Computed values

- Ag2GeTe3 (Cc), substitutional Ga impurity at the Ge site (Ga(Ge)), substitution level 1/6: HSE (remark: doubtful: it includes the strain energy of another functional's geometry) energy of substitution -0.59 eV
- ordered TiVGe0.5Si0.5 (P4mm), substitutional Mo impurity at the vanadium site (Mo(V)), substitution level 1/8: r²SCAN energy of substitution 0.26 eV